First-principles data

Q: What does r2SCAN give for polar orthorhombic (Pca21) Hf$_{0.5}$Zr$_{0.5}$O$_2$ with Ga on 6.25% of the cation sites and compensating vacancies on 1.56% of the O sites (clamped to the polar phase's (111) plane at -1% biaxial strain, in its own lowest orientation, one quasi-random Hf15Zr15Ga2O63 cell) (remark: not checked against measurements)?
A: The energy above the polar Pca2_1 film is 0.0 meV per formula unit.

Q: What does r²SCAN with HSE06 band edges give for a germanium-for-aluminum substitution in Al$_7$BN$_8$ [Cm] (an ordered alloy, on the 4b site with 4 N neighbours at a mean 1.88 Å, in the growth that favours it most, with chemical potentials relative to the elements of 0 eV for Ge and -2.23 eV for Al) (remark: a lower state may be missing; the host itself is unstable; the chemical potentials are unsure; not checked against measurements)?
A: The ΔE$_f$(q = +1) with the Fermi energy at the VBM is -1.99 eV, the ΔE$_f$(q = -1) with the Fermi energy at the VBM is 6.17 eV and the defect formation energy at mid-gap is 0.55 eV.

Q: What does HSE06 (partly with r²SCAN force constants) + T-matrix and Boltzmann transport give for the oxygen monovacancy (V_O) in beta-gallium sesquioxide (threefold (two tetrahedral Ga neighbors) O site, charge +2, no free-carrier scattering, 1e20 defects/cm³, averaged over directions) (remark: the same calculation in r2SCAN missed its lab check on dopants that give free carriers; the defect's scattering is probably a little low; a lower structure may have been missed; this charge state may not be the stable one)?
A: The lattice contribution to thermal conductivity at 300 K including boundary scattering with L$_b$ = 20 nm is 4.61 W/(m K), the lattice contribution to thermal conductivity at 300 K including boundary scattering with L$_b$ = 100 nm is 6.81 W/(m K) and the lattice contribution to thermal conductivity at 300 K including boundary scattering with L$_b$ = 1000 nm is 9.93 W/(m K).

Task: estimate the r2SCAN result for complex of one Zr atom on an Al site and one Al vacancy in zirconium trialuminide (Al$_3$Zr) [Pm-3m] (remark: not checked against measurements).
Answer: migration volume ΔV$_m$ 2.8 Å3, Vineyard prefactor 3.8 THz and magnitude of the imaginary frequency at the saddle point 4.2 THz

Task: estimate the r²SCAN+rVV10 result for aluminum (111) surface, bare before adsorption, with 10.9 × 10¹⁴ Cl atoms/cm² adsorbed (0.83 nm² cell) (remark: a rebuilt layer, which a real surface needn't reach; this method missed its lab check on level shifts).
Answer: Φ 5.72 eV and work function change relative to the unmodified surface 1.53 eV

Q: What does r²SCAN+rVV10 give for a surface Si atom (bonded to 3 Si, and to O of the adsorbate; 1.9 Å below the adsorbate-free surface's top heavy atom; one of 2 alike) beside reacted Hf(OMe)4 (turned into C4H12Cl2HfO4 (with Cl2 from the slab, on Si)) on Si(100)-(2×1), with one Cl on each dimer atom (coverage 0.85 per nm²) (remark: other products may be lower)?
A: The shortest Si–Si bond is 2.34 Å, the largest bond length d(Si–Si) is 2.41 Å and the r(Si_surf–O_ads) is 1.70 Å.

Task: estimate the RPBE on rescaled rev-vdW-DF2 geometries result for a single N-for-Ni substitution 3.3 Å under the mixed Ni–Si termination of NiSi(010) (axes b < a < c, N relaxes off the site) (remark: the same calculation in rev-vdW-DF2 missed its lab check on pure metals).
Answer: substitution energy of N for Ni (N referenced to gas-phase NH$_3$ minus 3/2 H$_2$, Ni to ferromagnetic bulk Ni) 2.95 eV and energy of the impurity at this site relative to the same kind of site 5.0 Å deep (negative means more stable here) -0.28 eV

Task: estimate the harmonic transition-state theory on r²SCAN+rVV10//rev-vdW-DF2 result for the elementary step cyclo[CCCHCHCH]_ads → CCHCHCHC_ads at the Al/Co-terminated CoAl(110) surface (remark: the same calculation in rev-vdW-DF2 missed its lab check on barriers; the slab's lower magnetic state isn't used).
Answer: log10(k$_1$/s⁻¹), forward step, T = 200 °C 7.2, log10(k$_1$/s⁻¹), forward step, T = 300 °C 8.2 and log10(k$_1$/s⁻¹), forward step, T = 400 °C 8.9

Q: What does rev-vdW-DF2 give for C2 on O/Mo(110) at an O precoverage of 10.7 atoms/nm² (1.12 nm² cell) (remark: the layer rearranges into a higher form than its reference, and a lower one may exist; the layer has a lower arrangement that the search missed)?
A: The nearest-neighbour C_ads–Mo_surf distance is 2.05 Å and the internal C-C bond length of the adsorbate is 1.33 Å.

Task: estimate the r2SCAN result for the (11-20) facet of lithium metatantalate (LiTaO$_3$) [R3c] (LiNbO3-type structure, 15.4 Å slab, relaxed in the 1×1 cell, a cut that shares one atomic plane's atoms between the two sides, with Li and Ta outermost on both sides, for the O atom 2.22 Å below the outermost atom) (remark: may depend on the slab's thickness; the slab may have begun to change phase, so it may depend on the thickness).
Answer: outward displacement from the ideal bulk position -0.25 Å, magnitude of the lateral shift from the unrelaxed bulk position 0.51 Å, Bader effective charge Q -1.33 e and nearest O–Ta separation 2.019 Å

Q: What does HSE06 on r²SCAN geometries give for an O atom (bonded to 1 In and 2 Ga; 2.75 Å from the defect) at an O vacancy holding one H (charge -1; as H on metal; the missing O was bonded to 2 In and 1 Ga; nearest metals In at 1.9 Å, Ga at 1.9 Å, In at 2.1 Å, Zn at 3.9 Å and Zn at 3.9 Å) in underdense amorphous InGaZnO$_4$ of density 5.53 g/cm³ (remark: such values missed their lab check; a learned potential made the glass; metals trap two of the electrons, and in HSE06 such forms are almost never as stable as charge +1)?
A: The ¹⁷O QCC (C_Q) is 4.57 MHz.

Q: What does transition-state theory on r²SCAN+rVV10 give for the reaction Ru(tmm)(CO)3 → C7H5O3Ru* + H* (by C-H scission; Ru(tmm)(CO)3 = tricarbonyl(trimethylenemethane)ruthenium) at a full inhibitor layer of thiophene (bound by thiophene → C4H4S*; 2.5 per nm²), less one molecule per cell, on bare Ru(0001) (1.57 nm² cell, gas at 10 Pa) (remark: not checked against measurements; from a constrained structure, not a true saddle; the rate leaves out the wait in a deeper state, so may be far too fast; the top may be a constrained point on the way into the layer; with estimated vibrations)?
A: The Arrhenius activation energy E$_a$ with the adsorbed state as initial state, T = 250 °C is 0.16 eV, the log10 of the attempt frequency for reaction from the adsorbed state in s⁻¹ at 250 °C is 12.8, the log10[k(250 °C)/s⁻¹] for the adsorbed precursor state reacting is 11.3, the lg(k$_{rev}$/s⁻¹), T = 250 °C is -3.5 and the decadic logarithm of the reaction probability per incident molecule at 250 °C is -0.1.

Q: What does harmonic transition-state theory on r²SCAN+rVV10//rev-vdW-DF2 give for CHCHCHCHCCHC(a) → CHCHCCHC(a) + C$_2$H$_2$(a) on the rhodium (111) surface (remark: the same calculation in rev-vdW-DF2 missed its lab check on barriers; the slab's lower magnetic state isn't used)?
A: The log10(k$_1$/s⁻¹), forward step, T = 200 °C is 1.2, the log10(k$_1$/s⁻¹), forward step, T = 300 °C is 3.3, the log10(k$_1$/s⁻¹), forward step, T = 400 °C is 4.8 and the log10 of the reverse rate constant in s⁻¹ at 300 °C, per site at unit coverages is 4.1.

Q: What does HSE06 + transition-state theory with r²SCAN prefactors give for oxygen vacancy in amorphous indium–gallium–zinc oxide (In:Ga:Zn atomic ratio 2:1:2) (161-atom sample no. 5) (remark: a learned potential made the glass; not checked against measurements; corrected for the glass's own relaxation)?
A: The base-10 logarithm of the defect diffusivity in cm²/s at 100 °C in the +2 charge state is -21.8, the base-10 logarithm of the defect diffusivity in cm²/s at 200 °C in the +2 charge state is -17.8, the base-10 logarithm of the defect diffusivity in cm²/s at 300 °C in the +2 charge state is -15.3 and the base-10 logarithm of the defect diffusivity in cm²/s at 400 °C in the +2 charge state is -13.5.

Q: What does r²SCAN+rVV10 give for the reaction Si-O + HCl → Si-Cl + H-O of one molecule with one Si-O bond in organosilicate glass (SiCOH) with 25% of its bridges as Si-CH$_2$-Si (Si$_{32}$C$_{16}$O$_{48}$H$_{32}$ model) (at one 1.62 Å bond picked as typical, with the attacked Si bonded to 4 O, and the leaving O to 2 Si at an angle of 144° to the bond, before the molecule comes) (remark: the glass is a bond-switching model)?
A: The Bader charge on the attacked Si atom is 3.27 e and the net Bader charge on the departing O is -1.64 e.

Q: What does PBEsol give for tetragonal P42/nmc Hf$_{0.5}$Zr$_{0.5}$O$_2$ with Cr substituting 12.5% of the cation sites and charge-compensating vacancies on 3.12% of the O sites (stress-free, one quasi-random Hf14Zr14Cr4O62 cell) (remark: the same calculation in r2SCAN+rVV10 missed its lab check; the tetragonal cell is distorted, and is tetragonal only on average)?
A: The one third of the trace of the static dielectric tensor at fixed strain is 31.3, the minimum principal value of the static relative permittivity tensor at fixed strain is 23.9, the intermediate principal static dielectric constant at constant strain is 32.7 and the largest principal low-frequency dielectric constant, clamped (fixed strain) is 37.2.